First-principles data

With r²SCAN+rVV10, we obtain for PtTe2 [R-3m] a λ_dip (reflectance) of 690 nm and a reflectance at the dip of 46 %. With r²SCAN+rVV10, we obtain for TaEu3As3O [Pnma] a Ta magnetic moment of 0.07 Bohr magnetons and an O magnetic moment of -0.04 Bohr magnetons.